DFT results

Compound & Space group & Case & Method & Remark & Result \\
\hline
isolated Cr⁰–Lu⁰ atom pair & - & lowest electronic state found, spin-unrestricted & scalar-relativistic r2SCAN & - & ⟨S²⟩ at 2.2 Å 9.11; ⟨S²⟩ at 2.4 Å 9.32 \\
Si (silicon) & Fd-3m, #227 & F on an interstitial site at the 90° Lomer dislocation, Burgers vector 1/2⟨110⟩, line along ⟨110⟩, glide plane (001), core structure: 5/7 ring, one defect per 15.4 Å of line & DFT-r2SCAN & this method missed its lab check; the crystal between the cell's cores is strongly sheared & binding energy to the dislocation (positive = attractive) at a Fermi level 0.21 eV above the VBM 1.16 eV; binding energy to the dislocation (positive = attractive) at a Fermi level 0.54 eV above the VBM 1.42 eV \\